At the PBEsol+D3 level, monoclinic BaAsH [P2$_{1}$/m, No. 11] shows a volume of 24.5 Å³ per atom. At the r2SCAN meta-GGA level, tetragonal Be$_{3}$ZnO$_{4}$ [I-42m, No. 121] shows a volume of 8.0 Å³ per atom. At the DFT (PBEsol) level, orthorhombic Ta$_{6}$NiPt$_{3}$ [Amm2, No. 38] ((100) biaxial strain, ε = +1.5%) shows a volume of 16.5 Å³ per atom. At the PBEsol+D3(BJ)+SOC level, NiAs-type BaO [P63/mmc] (-1.2% uniaxial strain along [1-100]) shows a volume of 19.2 Å³ per atom. At the r2SCAN meta-GGA level, tetragonal Ba$_{3}$Sc$_{2}$Cu$_{2}$O$_{5}$Se$_{2}$ [I4/mmm, No. 139] shows a volume of 17.3 Å³ per atom. At the DFT-LDA level, tetragonal IrCoNi$_{2}$Si$_{2}$ [P4mm, No. 99] shows a volume of 11.4 Å³ per atom. According to DFT (PBEsol), orthorhombic ordered K$_{0.5}$Rb$_{0.5}$NaCdTe$_{2}$ [C222, No. 21] has a volume of 33.1 Å³ per atom. According to GFN1-xTB (tight binding), monoclinic TiNbSe$_{4}$ [P2/m, No. 10] ((001) biaxial strain, ε = +1%) (remark: doubtful: it relaxed to a cell whose proportions differ from the given one's by over 8%) has a volume of 17.8 Å³ per atom.